Simulation summary

Q: What does HSE06+D3(BJ) give for Bi3SbP4S4 [P1]?
A: The calculated E_g is 1.2 eV.